Simulation summary

We ran B3LYP on monoclinic RbNaCdO₂ (space group C2/m) and found that its elastic Debye temperature is 249.0 K.

We ran r2SCAN meta-GGA on L21 TaNi₂Al and found that its density is 10.34 g/cm³, its mean distance to the nearest neighbour is 2.570 Å, its lattice constant a is 5.935 Å and its mean distance from the Ni site to its 8 nearest neighbours is 2.570 Å. In experiments on it, a = 5.949 Å (Cu2MnAl type).